According to DFT-r2SCAN, WCrMo4Ta2N4 (space group #107) (remark: doubtful: the cell and its end members may not have kept one structure) has a ΔH_mix relative to TaMo2CrN2 (P4mm) and TaMo2WN2 (P4mm) of -22.20 meV/atom.